Computed values

RPBE-D3//r2SCAN+rVV10 run on ZrCl₄/m-HfO₂(1̄11) adsorption system, fluorinated surface with 18.3 fluorine atoms/nm², undissociated, 0.76 molecules/nm² (remark: not checked against measurements; partly dissociated, with a bond stretched by over 18%; the surface is metastable, as it has a lower form) finished: ΔE_ads (negative means binding) = -0.09 eV
RPBE-D3//r2SCAN+rVV10 run on GaMe3 adsorbed on amorphous SiO2 with 2.1 OSiMe3 and 2.1 OH per nm², undissociated, 0.69 molecules/nm² (remark: not checked against measurements; distant slab atoms move, so it may depend on the cell's size; one small patch, and a learned potential made the glass; the surface is metastable, as it has a lower form) finished: ΔE_ads (negative means binding) = -0.63 eV
optB88-vdW//rev-vdW-DF2 run on Co(CO)₃(NO)(ads) on CoSi₂(111) with Si termination (remark: the same calculation in rev-vdW-DF2 missed its lab check) finished: binding energy to the surface (negative if bound) = -0.52 eV, energy of formation from Co(s), CH₄(g), H₂O(g), NH₃(g) and H₂(g) = 7.72 eV
RPBE-D3//r2SCAN+rVV10 run on CH₄ on bare beta-Ga₂O₃(010), undissociated, 0.73 molecules/nm² (remark: the surface is metastable, as it has a lower form) finished: ΔE_ads (negative means binding) = -0.21 eV
rev-vdW-DF2 run on c-CH₂CH₂CH₂CH₂CH₂CH₂/Co(0001) (remark: this method missed its lab check) finished: binding energy to the surface (negative if bound) = -0.58 eV, E_form using CH₄ gas and H₂ gas as references = 3.23 eV
r2SCAN+rVV10 run on SiF2 adsorbed on Si(100)-(2×1), with one OH and one H on each dimer, and every OH on the same side of the row, coverage 0.85 per nm², intact (remark: not checked against measurements; at best metastable, as a reacted form is lower in r2SCAN+rVV10) finished: ΔE_ads (negative means binding) = -1.03 eV
rev-vdW-DF2//r2SCAN+rVV10 run on HF adsorbed on AlN(10-10), with one OH on each top Al and one H on each top N, coverage 1.08 per nm², intact (remark: not checked against measurements; the surface is metastable, as it has a lower form) finished: ΔE_ads (negative means binding) = -0.71 eV
rev-vdW-DF2//r2SCAN+rVV10 run on trisilylamine adsorbed on hydroxylated α-Al2O3(0001), with 15.3 bridging OH per nm², undissociated, 0.73 molecules/nm² (remark: not checked against measurements) finished: ΔE_ads (negative means binding) = -0.55 eV
HSE06-D3//r2SCAN+rVV10 run on H₂O on the As-dimer-terminated GaAs(100)-(2×2) surface with one H on each dimer, undissociated, 0.78 molecules/nm² (remark: not checked against measurements) finished: ΔE_ads (negative means binding) = -0.33 eV
r2SCAN+rVV10 run on GaMe3 adsorbed on amorphous InGaZnO4 with 6.9 OH per nm², undissociated, 0.86 molecules/nm² (remark: not checked against measurements; one small patch, and a learned potential made the glass; the surface is metastable, as it has a lower form; at best metastable, as a reacted form is lower in r2SCAN+rVV10) finished: ΔE_ads (negative means binding) = -1.31 eV
rev-vdW-DF2 run on cyclo[C(CHCH3)CHCHCHCH] adsorbed on Al/Ni-terminated NiAl(110) (remark: this method missed its lab check) finished: binding energy to the surface (negative if bound) = -1.34 eV, E_form using CH₄ gas and H₂ gas as references = 6.94 eV
r2SCAN+rVV10 run on Pt(MeCp)Me3 adsorbed on amorphous Si3N4 with 4.3 NH2 and 4.3 NH per nm², coverage 0.86 per nm², intact (remark: not checked against measurements; one small patch, and a learned potential made the glass; the surface is metastable, as it has a lower form) finished: ΔE_ads (negative means binding) = -0.78 eV
ωB97M-V//r2SCAN+rVV10 run on BCl3 adsorbed on hydroxylated wurtzite ZnO(0001), with 5.6 bridging OH per nm², coverage 0.92 per nm², intact (remark: not checked against measurements; the slab has an unscreened polarization field; at best metastable, as a reacted form is lower in r2SCAN+rVV10; a bond of the surface opens) finished: ΔE_ads (negative means binding) = -2.79 eV
optB88-vdW//rev-vdW-DF2 run on iPr-dad adsorbed on Al/Co-terminated CoAl(110), iPr-dad: 1,4-diisopropyl-1,4-diazabutadiene (remark: the same calculation in rev-vdW-DF2 missed its lab check) finished: binding energy to the surface (negative if bound) = -3.19 eV, ΔEf (vs. CH₄(g), NH₃(g), H₂(g)) = 5.00 eV
HSE06-D3//r2SCAN+rVV10 run on SiF₄* on rutile TiO₂(110) fluorinated with 5.2 on-top and 5.2 bridging F per nm², undissociated, 0.87 molecules/nm² (remark: not checked against measurements; depends on the slab's thickness; the surface is metastable, as it has a lower form) finished: ΔE_ads (negative means binding) = -0.31 eV
RPBE run on H₂O on unpassivated IrO₂(110), undissociated, 0.83 molecules/nm² (remark: the same calculation in r2SCAN+rVV10 missed its lab check; the thin slab distorts) finished: ΔE_ads (negative means binding) = -1.10 eV